First-principles data

* Rb3UF7 (Cm): r2SCAN+U isochoric specific heat at 298 K 0.401 J/(g K)
* Cs2CuMnCl6 (No. 129): r2SCAN+U+rVV10 highest phonon frequency 319 cm-1, highest longitudinal phonon frequency at gamma 319 cm-1, mean phonon frequency 133 cm-1, Debye temperature of the mean phonon frequency 255 K, widest phonon gap 21 cm-1, zero point energy 24.7 meV/atom
* α-NaVO3, n-type carriers: r2SCAN+SOC (remark: The electrons are so heavy that they may hop rather than move in bands, which the calculation assumes) Seebeck coefficient at 900 K (doping 1e+18 per cm³) -913 μV/K, Seebeck coefficient at 900 K (doping 1e+19 per cm³) -714 μV/K, Seebeck coefficient at 900 K (doping 1e+20 per cm³) -516 μV/K, Seebeck coefficient at 900 K (doping 1e+21 per cm³) -316 μV/K
* Sr4BiAsO (No. 107), holes: HSE06+SOC Seebeck coefficient at 900 K (doping 1e+18 per cm³) 561 μV/K, Seebeck coefficient at 900 K (doping 1e+19 per cm³) 364 μV/K, Seebeck coefficient at 900 K (doping 1e+20 per cm³) 177 μV/K, Seebeck coefficient at 900 K (doping 1e+21 per cm³) 69 μV/K
* CaZnAs (No. 12): HSE06+SOC undoped carriers of each sign (600 K) 3e+16 per cm³, undoped carriers of each sign (900 K) 7.5e+17 per cm³
* HfTiSnO6 (No. 102), 600 K: DFT (r2SCAN) frequency below which heat is carried in 100 nm grains (50%) 87 cm-1, frequency below which heat is carried in 100 nm grains (90%) 264 cm-1
* Mg3MoN4 (No. 31): DFT (r2SCAN) (remark: signs depend on the cell's orientation) Pockels coefficient (r13) -0.88 pm/V, Pockels coefficient (r51) -0.80 pm/V, Pockels coefficient (r42) -0.56 pm/V, Pockels coefficient (r23) -0.55 pm/V, Pockels coefficient (r33) -0.40 pm/V
* SmIr2B2 (Fddd): DFT (r2SCAN) highest mode slope 6.5 cm-1/GPa, highest mode Gruneisen parameter 1.61, least Gruneisen parameter of modes from 50 cm-1 0.56, bulk modulus 207 GPa
* BiCdSe2Br (No. 62), 300 K: r2SCAN+rVV10 frequency below which heat is carried in 100 nm grains (50%) 30 cm-1, frequency below which heat is carried in 100 nm grains (90%) 109 cm-1
* Ca2MnInO5 (No. 4): r2SCAN+U highest phonon frequency 682 cm-1, highest longitudinal phonon frequency at gamma 678 cm-1, mean phonon frequency 314 cm-1, Debye temperature of the mean phonon frequency 603 K, widest phonon gap 0 cm-1, zero point energy 58.4 meV/atom
* CaMg2SbAs (No. 156): r2SCAN and r2SCAN+rVV10 (remark: signs depend on the cell's orientation) electrons' part of the Pockels coefficient (r33) 0.64 pm/V, electrons' part of the Pockels coefficient (r22) -0.49 pm/V, electrons' part of the Pockels coefficient (r51) 0.33 pm/V, electrons' part of the Pockels coefficient (r13) 0.34 pm/V
* Sb2F7 (No. 11): r2SCAN and r2SCAN+rVV10 static permittivity 21
* B2 IrAl (No. 221), Ir 4f7/2 XPS peak: hybrid DFT (HSE06) binding energy from the Fermi level 60.54 eV
* Pb5Zr4TiO15 (Cm): DFT (r2SCAN) strongest infrared line 269 cm-1, strongest infrared line's intensity 4392 km/mol, total infrared intensity 35168 km/mol, highest polar longitudinal frequency 741 cm-1
* Te3SeO8 (No. 2), n-type carriers: HSE06+SOC highest power factor over relaxation time (300 K) 5.4 ×10¹⁰ W/(m K² s), highest power factor over relaxation time (600 K) 13 ×10¹⁰ W/(m K² s), highest power factor over relaxation time (900 K) 16 ×10¹⁰ W/(m K² s)
* Yb2Ti2O7 (Fd-3m): DFT (r2SCAN) energy of formation -3.4 eV per atom